Calculated properties

| formula | space group | system | theory | remark | result |
|---|---|---|---|---|---|
| CoNi₂Cu₂ | P-3m1, trigonal | palladium-on-cobalt substitution, 1 out of 7 | PBEsol | - | N(E) within ~0.4 eV of EF 0.921 states/eV per atom; DOS spin polarization near EF -52.41 %; net spin magnetic moment per cell 17.55 μB; largest atomic spin magnetic moment 1.734 μB |
| MnFe₈Co₃Ni₄ | P4mm, tetragonal | - | PBEsol | doubtful | N(E) within ~0.4 eV of EF 1.222 states/eV per atom; DOS spin polarization near EF -7.78 %; Voigt–Reuss–Hill shear modulus 97.71 GPa; Young's modulus (Voigt–Reuss–Hill average) 251.8 GPa; elastic tensor component C11 379.6 GPa; elastic tensor component C12 44.65 GPa |